{"formula": "Hf2ZrS3Se3", "sg": "#8", "xc": "rev-vdW-DF2", "theoretical direct band gap [eV]": 0.644}
{"formula": "Li2MgGeTe4", "sg": "#82", "xc": "HSE", "theoretical direct band gap [eV]": 2.179, "harmonic mean of the directional hole effective masses [m_0]": 0.434}
{"formula": "VFeRhPt", "sg": "Pmmm", "case": "at 6 GPa", "xc": "GGA-PBEsol", "remark": "doubtful", "orbital moment m_orb of the most strongly magnetic element [μ_B]": 0.055}
{"formula": "Na2LiWO3Br3", "sg": "#146", "xc": "PET-OMAD-S (machine-learned potential)", "C11 [GPa]": 34.56, "C12 [GPa]": 38.61, "C13 [GPa]": 12.70, "C33 [GPa]": 54.91, "C44 [GPa]": -7.68}
{"formula": "Ca2MoRuO6", "sg": "#12", "xc": "r2SCAN+rVV10", "DOS near E_F (about ±0.2 eV) [states/eV per atom]": 0.502}
{"formula": "K4HClBr2", "sg": "#10", "xc": "GGA-PBEsol", "remark": "doubtful", "average electron effective mass [m_0]": 0.83}
{"formula": "Co2LiSi", "sg": "#225", "xc": "RPA@PBEsol", "remark": "doubtful: it includes the strain energy of another functional's geometry", "formation energy [eV/atom]": -0.30}
{"formula": "RhAgNiAl5", "sg": "P3m1", "case": "at 4 GPa", "xc": "HSE12s", "theoretical bandgap energy [eV]": 0.00}